{"formula": "amorphous Ga2O3", "case": "O atom (bonded to 3 Ga at 1.84 to 1.97 Å), defect-free, quenched sample 6", "xc": "LAK on r2SCAN geometries", "remark": "such values missed their lab check; a learned potential made the glass", "¹⁷O C_Q [MHz]": 6.75}
{"formula": "non-crystalline Ga-Zn oxide of metal composition Ga:Zn = 1:1", "case": "O atom (bonded to 3 Zn; 3.15 Å from the defect) at an O vacancy (charge 0; the missing O was bonded to 1 Ga and 2 Zn; nearest metals Ga at 1.5 Å, Zn at 1.6 Å, Zn at 1.8 Å, Zn at 2.9 Å and Zn at 3.8 Å)", "xc": "HSE06 on r2SCAN geometries", "remark": "such values missed their lab check; a learned potential made the glass", "¹⁷O C_Q [MHz]": 5.63}
{"formula": "amorphous In-Ga-Zn oxide (In:Ga:Zn = 2:1:3)", "case": "O atom (bonded to 1 In and 3 Zn at 1.92 to 2.13 Å), defect-free, quenched sample 3", "xc": "r2SCAN with semicore states", "remark": "such values missed their lab check; a learned potential made the glass", "¹⁷O C_Q [MHz]": -1.65}
{"formula": "amorphous Ga-Zn oxide (Ga:Zn = 1:5)", "case": "O atom (bonded to 4 Zn; 3.96 Å from the defect) at interstitial H (charge -1; as a hydroxyl; nearest metals Ga at 2.4 Å, Zn at 2.6 Å, Zn at 2.7 Å, Zn at 2.8 Å and Zn at 2.8 Å)", "xc": "LAK on r2SCAN geometries", "remark": "such values missed their lab check; a learned potential made the glass; metals trap two of the electrons, and in HSE06 such forms are almost never as stable as charge +1; includes a lasting rearrangement of the glass", "¹⁷O C_Q [MHz]": 1.74}
{"formula": "amorphous In-Ga oxide (In:Ga = 1:5)", "case": "O atom (bonded to 1 In and 2 Ga; 2.77 Å from the defect) at an O vacancy (charge 0; the missing O was bonded to 3 Ga; nearest metals Ga at 1.4 Å, Ga at 1.6 Å, Ga at 2.8 Å, Ga at 3.2 Å and Ga at 3.4 Å)", "xc": "LAK on r2SCAN geometries", "remark": "such values missed their lab check; a learned potential made the glass", "¹⁷O C_Q [MHz]": 4.73}
{"formula": "non-crystalline In-Ga oxide of metal composition In:Ga = 1:1", "case": "O atom (bonded to 1 In and 3 Ga at 1.97 to 2.51 Å), defect-free, melt-quenched sample 8", "xc": "r2SCAN with semicore states", "remark": "such values missed their lab check; a learned potential made the glass", "¹⁷O C_Q [MHz]": 3.98}
{"formula": "a-In–Ga–Zn–O with cation ratio In:Ga:Zn = 3:1:1", "case": "O atom (bonded to 2 In, 1 Ga and 1 Zn; 3.50 Å from the defect) at an O vacancy with one H 2.7 Å away (charge -1; as H on metal; the missing O was bonded to 4 In; the metals nearest to the vacant site are In at 1.9 Å, In at 2.3 Å, In at 2.6 Å, In at 2.7 Å and In at 2.8 Å)", "xc": "LAK on r2SCAN geometries", "remark": "such values missed their lab check; a learned potential made the glass; it may ionize in a larger cell; metals trap two of the electrons, and in HSE06 such forms are almost never as stable as charge +1", "¹⁷O C_Q [MHz]": 2.87}
{"formula": "non-crystalline Ga-Zn oxide of metal composition Ga:Zn = 2:1", "case": "O atom (bonded to 2 Ga and 1 Zn; 2.05 Å from the defect) at an O vacancy (charge +2; the missing O was bonded to 2 Ga and 1 Zn; nearest metals Ga at 1.8 Å, Zn at 2.3 Å, Ga at 2.4 Å, Ga at 3.1 Å and Ga at 3.1 Å)", "xc": "r²SCAN", "remark": "such values missed their lab check; a learned potential made the glass", "¹⁷O C_Q [MHz]": 5.48, "electric field gradient asymmetry parameter": 0.42}
{"formula": "amorphous In-Zn oxide (In:Zn = 1:1)", "case": "O atom (bonded to 2 In and 2 Zn at 1.93 to 2.26 Å), defect-free, quenched sample 6", "xc": "r2SCAN with semicore states", "remark": "such values missed their lab check; a learned potential made the glass", "¹⁷O C_Q [MHz]": 2.55}
{"formula": "amorphous phase of InGaZnO4 (3 K/ps quench)", "case": "O atom (bonded to 2 In and 2 Ga; 3.96 Å from the defect) at an O vacancy holding two H (charge +2; as one H on metal and a hydroxyl; the missing O was bonded to 2 In and 2 Zn; nearest metals In at 2.1 Å, In at 2.1 Å, Zn at 2.2 Å, Zn at 2.5 Å and Ga at 3.4 Å)", "xc": "r²SCAN", "remark": "such values missed their lab check; a learned potential made the glass", "¹⁷O C_Q [MHz]": -2.33, "electric field gradient asymmetry parameter": 0.89}
{"formula": "non-crystalline In-Zn oxide of metal composition In:Zn = 2:1", "case": "O atom (bonded to 4 In; 3.26 Å from the defect) at interstitial H (charge -1; as H on metal; nearest metals In at 1.8 Å, In at 1.9 Å, Zn at 2.6 Å, In at 3.2 Å and Zn at 3.5 Å)", "xc": "LAK on r2SCAN geometries", "remark": "such values missed their lab check; a learned potential made the glass; usually not the lowest form at this charge", "¹⁷O C_Q [MHz]": 1.48}
{"formula": "non-crystalline In-Zn oxide of metal composition In:Zn = 1:2", "case": "O atom (bonded to 5 Zn; 2.78 Å from the defect) at an O vacancy (charge 0; the missing O was bonded to 4 Zn; nearest metals Zn at 1.4 Å, Zn at 1.6 Å, Zn at 1.7 Å, Zn at 2.3 Å and Zn at 3.1 Å)", "xc": "LAK on r2SCAN geometries", "remark": "such values missed their lab check; a learned potential made the glass", "¹⁷O C_Q [MHz]": -1.48}
{"formula": "non-crystalline In-Zn oxide of metal composition In:Zn = 5:1", "case": "O atom (bonded to 3 In; to 4 In without the defect; 2.71 Å from the defect) at an O vacancy (charge 0; the missing O was bonded to 2 In and 1 Zn; nearest metals Zn at 1.7 Å, In at 2.1 Å, In at 2.5 Å, Zn at 2.7 Å and In at 3.0 Å)", "xc": "HSE06 on r2SCAN geometries", "remark": "such values missed their lab check; a learned potential made the glass; it may ionize in a larger cell", "¹⁷O C_Q [MHz]": 4.08}
{"formula": "non-crystalline Ga-Zn oxide of metal composition Ga:Zn = 1:2", "case": "O atom (bonded to 1 Ga and 3 Zn; 3.30 Å from the defect) at interstitial H (charge +1; as a hydroxyl; nearest metals Zn at 2.3 Å, Zn at 2.5 Å, Ga at 2.6 Å, Zn at 2.8 Å and Ga at 2.9 Å)", "xc": "HSE06 on r2SCAN geometries", "remark": "such values missed their lab check; a learned potential made the glass; includes a lasting rearrangement of the glass; the sign means little, as η is near 1", "¹⁷O C_Q [MHz]": -1.98}
{"formula": "non-crystalline In-Zn oxide of metal composition In:Zn = 1:5", "case": "O atom (bonded to 4 Zn; 2.71 Å from the defect) at interstitial H (charge +1; as a hydroxyl; nearest metals Zn at 2.2 Å, Zn at 2.3 Å, Zn at 2.5 Å, Zn at 2.8 Å and Zn at 2.9 Å)", "xc": "HSE06 on r2SCAN geometries", "remark": "such values missed their lab check; a learned potential made the glass", "¹⁷O C_Q [MHz]": -1.89}
{"formula": "amorphous In-Ga oxide (In:Ga = 1:2)", "case": "O atom (bonded to 1 In and 2 Ga; 2.23 Å from the defect) at interstitial H (charge +1; as a hydroxyl; nearest metals Ga at 2.5 Å, In at 2.9 Å, In at 2.9 Å, Ga at 3.0 Å and Ga at 3.2 Å)", "xc": "LAK on r2SCAN geometries", "remark": "such values missed their lab check; a learned potential made the glass; the structure isn't a minimum in HSE06", "¹⁷O C_Q [MHz]": 4.77}